- CHCHCHCHCCHCH on Rh(100): rev-vdW-DF2 (remark: this method missed its lab check) ΔE_f [CH4(g)/H2(g) reference] 5.36 eV
- atomic H adsorbed on Mo(321) precovered with 7.2 Br per nm², 1.11 nm² cell: RPBE//rev-vdW-DF2 (remark: the same calculation in rev-vdW-DF2 missed its lab check on clean surfaces) H2(g)-referenced formation energy -0.61 eV, ΔΔE_ads vs. clean surface (positive = weaker binding) 0.08 eV
- Ti(CH3)2Cp adsorbed on Si/Ti-terminated Ti5Si3(0001): RPBE//rev-vdW-DF2 (remark: the same calculation in rev-vdW-DF2 missed its lab check; the program warned about an electronic state) ΔE_f (vs. Ti(s), CH4(g), H2(g)) 6.21 eV
- V_Si near the Al2O3/4H-SiC(0001) interface, 3.3 Å into the 4H-SiC from interface 1, the Si face, (0001), of 4H-SiC against Al2O3, at a site bonded to 4 C, Fermi level at the VBM of 4H-SiC, against Si: r2SCAN meta-GGA (remark: one site in one model; the defect moves or rebonds away from this site; not checked against measurements) formation energy, charge state +2 4.65 eV, formation energy, charge state +1 5.65 eV, formation energy, charge state 0 7.36 eV